crystal, symmetry, system, theory, remark, result
Au1 Pd3, "Cmmm, #65", -, PET-OMat-S (machine-learned potential), -, arithmetic mean of the Voigt and Reuss shear moduli 37.25 GPa; Hill-averaged Young's modulus 103.6 GPa; Poisson's ratio (Voigt–Reuss–Hill average) 0.391; vL (polycrystal) 3.929 km/s; transverse elastic wave velocity in the polycrystal 1.665 km/s; θD from the mean sound velocity 222.7 K
Ir6 Mn1 Ru1, "P4/mmm, #123", -, PET-OMat-S (machine-learned potential), -, arithmetic mean of the Voigt and Reuss shear moduli 192.8 GPa; Hill-averaged Young's modulus 469.1 GPa; Γ-point frequency of the computational cell's topmost phonon branch 235.6 1/cm; Poisson's ratio (Voigt–Reuss–Hill average) 0.217; vL (polycrystal) 5.271 km/s; transverse elastic wave velocity in the polycrystal 3.170 km/s
La2 N2 S2 Ti1, "I4/mmm, #139", -, PET-OMAD-S (machine-learned potential), -, arithmetic mean of the Voigt and Reuss shear moduli 43.48 GPa; Hill-averaged Young's modulus 112.4 GPa; single-crystal elastic constant C11 195.3 GPa; single-crystal elastic constant C12 102.7 GPa; single-crystal elastic constant C13 49.97 GPa; single-crystal elastic constant C33 95.64 GPa
Cd6 S3 Se2 Te1, "R3m, #160", -, MACE-MPA-0 (machine-learned potential), -, arithmetic mean of the Voigt and Reuss shear moduli 13.45 GPa; Hill-averaged Young's modulus 36.48 GPa; single-crystal elastic constant C11 60.46 GPa; single-crystal elastic constant C12 35.05 GPa; single-crystal elastic constant C13 29.09 GPa; single-crystal elastic constant C33 73.07 GPa
Fe1 Ge1 Mn1 Rh1, "F-43m, #216", -, PET-OMat-S (machine-learned potential), -, arithmetic mean of the Voigt and Reuss shear moduli 72.58 GPa; Hill-averaged Young's modulus 191.7 GPa; single-crystal elastic constant C11 239.2 GPa; single-crystal elastic constant C12 147.2 GPa; single-crystal elastic constant C44 98.56 GPa; Poisson's ratio (Voigt–Reuss–Hill average) 0.320
Au5 Zn1, "P-62m, #189", -, PET-OMat-S (machine-learned potential), -, arithmetic mean of the Voigt and Reuss shear moduli 17.20 GPa; Hill-averaged Young's modulus 49.36 GPa; single-crystal elastic constant C11 143.4 GPa; single-crystal elastic constant C12 121.4 GPa; single-crystal elastic constant C13 107.9 GPa; single-crystal elastic constant C33 170.8 GPa
Ag1 Ni2 Ru4, "Imm2, #44", -, PET-OMat-S (machine-learned potential), -, arithmetic mean of the Voigt and Reuss shear moduli 102.0 GPa; Hill-averaged Young's modulus 261.8 GPa; Poisson's ratio (Voigt–Reuss–Hill average) 0.283; vL (polycrystal) 5.540 km/s; transverse elastic wave velocity in the polycrystal 3.046 km/s; θD from the mean sound velocity 423.6 K
Ca1 Cu2 In2 S5, "P1, #1", -, PET-OMAD-S (machine-learned potential), -, arithmetic mean of the Voigt and Reuss shear moduli 14.09 GPa; Hill-averaged Young's modulus 39.23 GPa; Poisson's ratio (Voigt–Reuss–Hill average) 0.392; vL (polycrystal) 4.379 km/s; transverse elastic wave velocity in the polycrystal 1.844 km/s; θD from the mean sound velocity 220.5 K
Co3 Fe1 Ni3, "I4mm, #107", -, EAM (force field), -, arithmetic mean of the Voigt and Reuss shear moduli 66.66 GPa; Hill-averaged Young's modulus 176.7 GPa; single-crystal elastic constant C11 290.0 GPa; single-crystal elastic constant C12 69.85 GPa; single-crystal elastic constant C13 147.8 GPa; single-crystal elastic constant C33 206.8 GPa
Al2 Co3 Ti1, "P4/mmm, #123", -, r2SCAN, doubtful, arithmetic mean of the Voigt and Reuss shear moduli 101.7 GPa; Hill-averaged Young's modulus 256.4 GPa; single-crystal elastic constant C11 276.1 GPa; single-crystal elastic constant C12 133.0 GPa; single-crystal elastic constant C13 128.8 GPa; single-crystal elastic constant C33 274.8 GPa
Y3FeInS7, P63, -, r2SCAN, -, arithmetic mean of the Voigt and Reuss shear moduli 35.19 GPa; Hill-averaged Young's modulus 90.00 GPa; single-crystal elastic constant C11 111.8 GPa; single-crystal elastic constant C12 39.83 GPa; single-crystal elastic constant C13 44.23 GPa
Cr1 F6 Pt1, "P-1, #2", constrained to the CuPtF6 lattice, PBEsol, -, arithmetic mean of the Voigt and Reuss shear moduli 26.44 GPa; Hill-averaged Young's modulus 65.61 GPa; Poisson's ratio (Voigt–Reuss–Hill average) 0.241; vL (polycrystal) 3.564 km/s; transverse elastic wave velocity in the polycrystal 2.083 km/s; θD from the mean sound velocity 298.0 K
Mg2AgAu3Cd10, Cm, -, PET-MAD-S 1.6 (machine-learned potential), -, arithmetic mean of the Voigt and Reuss shear moduli 24.12 GPa; Hill-averaged Young's modulus 64.62 GPa; Poisson's ratio (Voigt–Reuss–Hill average) 0.340; vL (polycrystal) 3.215 km/s; transverse elastic wave velocity in the polycrystal 1.584 km/s; θD from the mean sound velocity 194.4 K
Ag6 Al5 Ti1, "Cmmm, #65", -, PET-OMat-S (machine-learned potential), -, arithmetic mean of the Voigt and Reuss shear moduli 24.63 GPa; Hill-averaged Young's modulus 67.83 GPa; Poisson's ratio (Voigt–Reuss–Hill average) 0.377; vL (polycrystal) 4.283 km/s; transverse elastic wave velocity in the polycrystal 1.903 km/s; θD from the mean sound velocity 249.2 K
Br7 Cs1 Y2, "Cmmm, #65", -, SevenNet-l3i5 (machine-learned potential), -, arithmetic mean of the Voigt and Reuss shear moduli 10.75 GPa; Hill-averaged Young's modulus 27.99 GPa; Poisson's ratio (Voigt–Reuss–Hill average) 0.302; vL (polycrystal) 3.138 km/s; transverse elastic wave velocity in the polycrystal 1.672 km/s; θD from the mean sound velocity 166.1 K
Au5 Ir3, "P4/mmm, #123", -, SevenNet-l3i5 (machine-learned potential), -, arithmetic mean of the Voigt and Reuss shear moduli 28.76 GPa; Hill-averaged Young's modulus 82.54 GPa; single-crystal elastic constant C11 299.3 GPa; single-crystal elastic constant C12 159.8 GPa; single-crystal elastic constant C13 191.4 GPa; single-crystal elastic constant C33 231.2 GPa
Cd1 Ga7, "Fm-3m, #225", -, MACE-MPA-0 (machine-learned potential), -, arithmetic mean of the Voigt and Reuss shear moduli 2.09 GPa; Hill-averaged Young's modulus 6.17 GPa; single-crystal elastic constant C11 46.55 GPa; single-crystal elastic constant C12 44.78 GPa; single-crystal elastic constant C44 3.66 GPa; Poisson's ratio (Voigt–Reuss–Hill average) 0.477
Cs1 Rh1 S2, "R3m, #160", -, MACE-MPA-0 (machine-learned potential), -, arithmetic mean of the Voigt and Reuss shear moduli 33.68 GPa; Hill-averaged Young's modulus 86.05 GPa; single-crystal elastic constant C11 122.9 GPa; single-crystal elastic constant C12 41.77 GPa; single-crystal elastic constant C13 35.83 GPa; single-crystal elastic constant C33 109.5 GPa
Cd2 Zr1, "I41/amd, #141", -, PET-OMat-S (machine-learned potential), -, arithmetic mean of the Voigt and Reuss shear moduli 31.55 GPa; Hill-averaged Young's modulus 83.87 GPa; single-crystal elastic constant C11 104.5 GPa; single-crystal elastic constant C12 75.00 GPa; single-crystal elastic constant C13 69.00 GPa; single-crystal elastic constant C33 102.1 GPa
Ru4ZnGa5, P4/mmm, -, PET-MAD-S 1.6 (machine-learned potential), -, arithmetic mean of the Voigt and Reuss shear moduli 74.58 GPa; Hill-averaged Young's modulus 194.0 GPa; single-crystal elastic constant C11 264.6 GPa; single-crystal elastic constant C12 116.2 GPa; single-crystal elastic constant C13 109.0 GPa; single-crystal elastic constant C33 260.0 GPa
Al1 Ir1 Ta1 Tc1, "P-43m, #215", -, PET-MAD-S 1.6 (machine-learned potential), -, arithmetic mean of the Voigt and Reuss shear moduli 118.4 GPa; Hill-averaged Young's modulus 300.2 GPa; Γ-point frequency of the computational cell's topmost phonon branch 337.5 1/cm; total energy with respect to the F-43m-ordered phase 20.12 meV per atom; Poisson's ratio (Voigt–Reuss–Hill average) 0.267; vL (polycrystal) 5.183 km/s
carbon diselenide, "P42/mnm, #136", -, optPBE-vdW, -, arithmetic mean of the Voigt and Reuss shear moduli 1.50 GPa; Hill-averaged Young's modulus 4.08 GPa; single-crystal elastic constant C11 5.27 GPa; single-crystal elastic constant C12 4.21 GPa; single-crystal elastic constant C13 4.88 GPa
C6H8Ga2O4, P-1, -, r2SCAN+D3(BJ), -, arithmetic mean of the Voigt and Reuss shear moduli 10.91 GPa; Hill-averaged Young's modulus 28.86 GPa; Poisson's ratio (Voigt–Reuss–Hill average) 0.323
In3 S1 Se2, "P3m1, #156", -, MACE-MPA-0+D3(BJ) (machine-learned potential), -, arithmetic mean of the Voigt and Reuss shear moduli 15.73 GPa; Hill-averaged Young's modulus 39.77 GPa; single-crystal elastic constant C11 70.28 GPa; single-crystal elastic constant C12 25.98 GPa; single-crystal elastic constant C13 8.77 GPa; single-crystal elastic constant C33 40.88 GPa